| formula | symmetry | system | theory | result |
|---|---|---|---|---|
| SnRu2La4 | Cc, monoclinic | 99Ru Mössbauer spectroscopy | r2SCAN meta-GGA | average Mössbauer isomer shift (IS) referenced to ruthenium metal 0.01 mm/s |
| Ba2LaMnSe5 | Cmc21 | - | r2SCAN+rVV10 | Mn quadrupolar coupling magnitude 42.0 MHz; highest pure quadrupole resonance frequency of manganese 11.5 MHz |
| C2H12FFeN6O8S2 | C2/c, monoclinic | - | r2SCAN+rVV10 | formation energy from the elements -0.90 eV atom⁻¹ |
| MnPt3Cu | Cmcm | - | r2SCAN meta-GGA | C44 96.3 GPa; C55 131 GPa; C66 90.8 GPa |